DFT results

When Sn6GeF16 (space group C2/c) is calculated with r2SCAN+rVV10, the EFG tensor eigenvalue V_zz for Ge is 1.08 ×10²¹ V/m², the EFG asymmetry parameter η at the Ge site is 0.06, the Ge quadrupolar coupling magnitude is 5.14 MHz and the highest Ge NQR frequency is 0.856 MHz. We ran r2SCAN on lithium hexafluoroplatinate(IV) (space group P4_2/mnm) and found that its EFG tensor eigenvalue V_zz for Li is 0.028 ×10²¹ V/m², its EFG asymmetry parameter η at the Li site is 0.75, its Li quadrupolar coupling magnitude is 0.027 MHz and its highest Li NQR frequency is 0.015 MHz. We ran r2SCAN on RhPd6Ag (space group P4/mmm) and found that its EFG tensor eigenvalue V_zz for Rh is -1.18 ×10²¹ V/m², its EFG asymmetry parameter η at the Rh site is 0.00, its EFG tensor eigenvalue V_zz for Ag is 1.35 ×10²¹ V/m² and its EFG asymmetry parameter η at the Ag site is 0.00. We ran r2SCAN on TlBeInF4 (space group P21/m) and found that its EFG tensor eigenvalue V_zz for In is -9.72 ×10²¹ V/m², its EFG asymmetry parameter η at the In site is 0.36, its In quadrupolar coupling magnitude is 181 MHz and its highest In NQR frequency is 29.9 MHz. When MgTi2O2(PO4)2 (space group Fdd2) is calculated with r2SCAN, the EFG tensor eigenvalue V_zz for Mg is -1.51 ×10²¹ V/m², the EFG asymmetry parameter η at the Mg site is 0.51, the Mg quadrupolar coupling magnitude is 7.26 MHz, the highest Mg NQR frequency is 2.08 MHz, the EFG tensor eigenvalue V_zz for Ti is -9.69 ×10²¹ V/m² and the EFG asymmetry parameter η at the Ti site is 0.39. When WNi3 (space group Pmmn) is calculated with r2SCAN, the EFG tensor eigenvalue V_zz for W is 5.87 ×10²¹ V/m² and the EFG asymmetry parameter η at the W site is 0.84. We ran r2SCAN+U on MnAlSiO5 (space group Pnnm) and found that its EFG tensor eigenvalue V_zz for Mn is 1.32 ×10²¹ V/m², its EFG asymmetry parameter η at the Mn site is 0.46, its Mn quadrupolar coupling magnitude is 10.5 MHz, its highest Mn NQR frequency is 3.03 MHz, its EFG tensor eigenvalue V_zz for Al is -0.27 ×10²¹ V/m² and its EFG asymmetry parameter η at the Al site is 0.98. When SbTeAt (space group C2/m) is calculated with r2SCAN+rVV10, the EFG tensor eigenvalue V_zz for At is -49.6 ×10²¹ V/m² and the EFG asymmetry parameter η at the At site is 0.76.